Computed values

rutile germanium(IV) oxide (P42/mnm, tetragonal), (1 0 0) surface, thickness t = 4.4 Å
functional: LAK
ionization potential: 9.05 eV